First-principles data

When lithium tetrahydridogallate (LiGaH₄) (P2/c) is calculated with r²SCAN+rVV10, the formation energy is -0.1 eV per atom.
When PbMgBa (P4/nmm) is calculated with r²SCAN with spin-orbit coupling, the inversion energy by r2SCAN (negative if inverted) is -0.12 eV.
When NbI₂Cl₃ (P1̄) is calculated with r²SCAN+rVV10, the magnetic moment is 0.0 μB per atom.
We ran r²SCAN+rVV10 on CsBi(IO3)4 (Cc) and found that its formation energy is -0.7 eV per atom.
When NbTeCl₃ (C2) is calculated with r²SCAN+rVV10, the density is 3.67 g/cm³, the energy above competing phases is 152 meV/atom and the cohesive energy is 3.82 eV/atom.
When ordered Na₀.₅Li₀.₅Br (Pmc2₁) is calculated with r2SCAN, the electronic permittivity is 2.43, the lowest optical vibration at Γ is 30 cm⁻¹, the highest vibration at Γ, with the longitudinal shift is 359 cm⁻¹ and the mean frequency of the polar vibrations is 168 cm⁻¹.
When ZnLiKSe₂ (I4̄m2) is calculated with HSE06, the calculated band gap is 2.9 eV.
When MoAlScO₆ (Pbcn) is calculated with r²SCAN+U, the shear modulus is 82 GPa and the Young's modulus is 216 GPa.